Calculated properties

Al₂O₃ (amorphous, 7.2 surface OH per nm²), C atom (in C12H33N4Zr; bonded to 3 H and C; C-C 1.51 Å) of reacted Zr(NEtMe)4 (turned into C12H33N4Zr (with H from the slab, on O)), coverage 0.45 per nm² | r2SCAN ΔSCF on r2SCAN+rVV10 geometries (remark: not checked against measurements; one small patch, and a learned potential made the glass; the surface is metastable, as it has a lower form; other products may be lower) | ΔEB(C 1s) versus C bonded to 3 H and C in Zr(NMeEt)4 vapour 0.42 eV | initial-state part of the C 1s shift (relative to C bonded to 3 H and C in gaseous Zr(NEtMe)4) 1.17 eV | final-state (screening) part of the C 1s shift (relative to C bonded to 3 H and C in gaseous Zr(NEtMe)4) -0.75 eV